Calculated properties

B on C's site next to O on C's site in C [Fd-3m] (charge 0, spin 1/2, about Cs symmetry, nucleus: C with 4 C at 1.53 to 1.54 Å, 3.71 Å from the atom with the most spin, mean of 2 alike) was studied in HSE06 hybrid DFT, where its principal ¹³C hyperfine coupling constant of smallest magnitude equals 9.74 MHz, its principal ¹³C hyperfine coupling constant of intermediate magnitude equals 9.92 MHz, its largest-magnitude principal value of the ¹³C hyperfine tensor equals 14.0 MHz and its core polarisation term of the ¹³C isotropic HFCC equals -0.89 MHz.
solid Mg(C14H29OSi2)2 (C14H29OSi2 has SMILES C[Si](C)(C)[CH-]C=C(CC1CCCO1)[Si](C)(C)C) (molecular crystal, space group Pccn, 4 formula units per primitive cell) was studied in rev-vdW-DF2, where its average Mg-O bond distance equals 2.078 Å, its average Mg-C bond distance equals 2.180 Å, its nearest C–H distance between neighboring molecules equals 2.80 Å, its shortest intermolecular d(H···H) equals 2.24 Å and its shortest intermolecular d(C···C) equals 3.55 Å.
Within r2SCAN on r2SCAN+rVV10 geometries, a surface O atom (bonded to H, and to Si of the adsorbate; accepting an H bond from N, donating an H bond to O; 0.9 Å above the adsorbate-free surface's top heavy atom) beside reacted SiMe3Cl (split into C3H10OSi (with OH from the slab, with no bond to the surface) and Cl (on Ga)) on GaN (101̄0) face with all top gallium sites singly occupied by OH and all top nitrogen sites singly occupied by hydrogen (surface coverage 1.01 nm⁻²) (remark: other products may be lower) is found to have a ground-state Bader charge of O of -1.52 e and a Bader charge of O with the core hole (hole charge included) of -0.92 e.
Within r2SCAN+rVV10, single Ca atom on freestanding 1T-TiS₂ monolayer with one S vacancy in the top S layer (remark: this method missed its lab check) is found to have a binding energy at the most stable site, relative to the free atom (positive = bound) of 4.78 eV, an energy at the penetration transition state, referenced to the free atom of -2.09 eV, an energy relative to bulk Ca at its deepest site of -2.54 eV, an energy relative to bulk Ca at the transition state for passing through of 0.15 eV, a ΔE_min (ref. adatom on pristine sheet) of 0.23 eV and an energy of the penetration transition state referenced to the adatom on the pristine sheet of 2.93 eV.